Simulation summary

ScLa$_{3}$O$_{6}$ (space group No. 148) by MACE-MPA-0 (machine-learned potential) => max. Γ phonon freq. (computed cell) 531.4 cm-1
AuB$_{4}$ (space group No. 166) by MACE-MPA-0 (machine-learned potential) => ΔE$_{f}$ 0.34 eV per atom
InIrMn$_{2}$ (space group No. 216) by DFT (r2SCAN) (remark: not the ground state; without LO-TO splitting) => highest optical phonon frequency at Γ 229 cm-1
AgZnPd$_{6}$Fe$_{4}$ (space group No. 139) by DFT (r2SCAN) => cell volume per atom 14.2 Å^3/atom